Simulation summary

Crystal & Space group & Functional & Remark & Conduction-band effective mass [m_e] \\
\hline
Rb3PSe4 & I-43m & vdW-DF2 & - & 0.37 \\
Cu$_2$Ga$_2$SSe$_3$ & C2, #5 & HSEsol & - & 0.13 \\
La$_3$O$_4$I & P4/mmm, #123 & AM05 & - & 1.93 \\
Cs$_3$SeO$_4$H & P$\bar{4}$3m, #215 & mBJ & - & 1.06 \\
K$_2$SiF$_2$Cl$_4$ & C2/m, #12 & r2SCAN & - & 0.63 \\
OsTlCl6 & R-3m & PBEsol & doubtful & 1.47 \\
Cs2Rb2TlBr5 & C2 & HSE12s & doubtful & 0.69 \\
BaSrTa$_2$N$_2$O$_4$ & I4mm, #107 & r2SCAN & - & 0.52 \\
BaCdO2 & P3121 & WC & - & 0.39 \\
CsRbSiH$_6$ & F$\bar{4}$3m, #216 & rSCAN & - & 0.44 \\
CsLiZnTe2 & P3m1 & mBJ+SOC & - & 0.24 \\
HfSnS$_4$ & I$\bar{4}$, #82 & r2SCAN & - & 0.61 \\